monolayer WS2 capped with amorphous HfO2, O atom (bonded to 2 Hf at 1.92 to 1.96 Å with an angle of 137°; 4.7 Å from the defect's centre; 6.6 Å into the amorphous HfO2 from the other interface) at an O vacancy (charge 0; 5.2 Å into the amorphous HfO2 from the interface) in a stack by HSE06 on HSE06+D3(BJ) geometries (remark: one small model of the interface) => q_IAO(O) in the ground state -0.72 e